First-principles data

According to r2SCAN meta-GGA, heavily doped CdTe (F-43m) with 1.56% substitution of Te by P ([P] = 2.3×10²⁰ cm⁻³) (ordered doping with neutral centers, lattice parameters constrained to undoped r2SCAN+rVV10 values, excluding spin-orbit coupling) (remark: not checked against measurements) has a band velocity relative to the undoped band's (corrected for the array's band folding, at the Fermi surface) of 0.96, a spectral weight kept by the unfolded band (at the Fermi surface) of 94 %, a share of the band on P (at the Fermi surface) of 3.3 % and a share of the band on the replaced atom before doping (at the Fermi surface) of 1.3 %.